Simulation summary

r2SCAN+rVV10 predicts that the (10-1) surface of As2OS2 (P-1) has an ionization energy of 5.80 eV.
HSE06 predicts that SrYSi$_4$N$_7$ (P6$_3$mc) has a theoretical least direct gap of 4.33 eV.
r²SCAN predicts that Mo$_2$CoB$_2$ (Immm) has an energy of formation of -0.46 eV/atom.
a thermal average over PBEsol's bands (fitted to HSE06's, with spin-orbit coupling) gives MgGeP2 (I-42d) (carriers: holes) a holes' conductivity mass on HSE06's bands of 0.480 mₑ.
r²SCAN predicts that ThRhCd$_2$ (113) (Cmcm) has a surface energy of 1.22 J/m2.
phonons at Γ and the response to a field (r2SCAN) predicts that CdSiN$_2$ (Pna2$_1$) has a static permittivity, as AMSET was given it of 10.7 and a polar phonon's effective energy of 72 meV.
r2SCAN+U predicts that La4Ni3O8 (I4/mmm) has a density of 6.87 g/cm³ and an energy above competing phases of 122 meV/atom.
r²SCAN predicts that Fe5Ga3Ge2 (Cmcm) has a net moment of 0.00 μB/atom.
HSE06 gives CaGa$_4$O$_7$ (C2/c) a lattice thermal conductivity along a at 300 K by the Boltzmann equation in HSE06 of 7.21 W/(m K), a lattice thermal conductivity along b at 300 K by the Boltzmann equation in HSE06 of 7.12 W/(m K), a lattice thermal conductivity along c at 300 K by the Boltzmann equation in HSE06 of 10.66 W/(m K), a free path beyond which half of the heat is carried at 300 K by the Boltzmann equation in HSE06 of 48.4 nm, a mean lattice thermal conductivity with one isotope of each element at 300 K by the Boltzmann equation in HSE06 of 8.50 W/(m K) and a share of the heat-carrying phonons' scattering that is by four-phonon collisions at 300 K by the Boltzmann equation in HSE06 of 7.2 %.
r²SCAN gives the ($\bar{1}$11) facet of Ag$_2$Mo$_2$O$_7$ (silver dimolybdate) (P$\bar{1}$) a surface energy of 0.37 J/m2.
r2SCAN+U predicts that CuHgMn2O6 (C2/m) (remark: without LO-TO splitting) has a top optical phonon of 693 cm-1.
Boltzmann equation in r2SCAN predicts that BaSi$_6$N$_8$ (Imm2) has a share of the lattice thermal conductivity that is tunnelling between modes at 300 K by the Boltzmann equation in r2SCAN of 1.38 %, a mean width of the phonons, as a share of their frequency, at 300 K by the Boltzmann equation in r2SCAN of 0.50 % and a mean lattice thermal conductivity in r2SCAN at 300 K of 22.2 W/(m K).